With rev-vdW-DF2, we obtain for TaSi3C4 [R3m] (remark: doubtful: it includes the strain energy of another functional's geometry) a ΔE_f of -0.08 eV atom⁻¹.
With vdW-DF3-opt1, we obtain for TaNb2S2Se4 [P3m1] a ΔE_f of -0.96 eV atom⁻¹.